Simulation summary

crystal	symmetry	functional	bulk modulus [GPa]
RuCo₃	No. 221	MACE-MPA-0 (machine-learned potential)	207
Laves phase KBi₂	-	PET-OMat-S (machine-learned potential)	30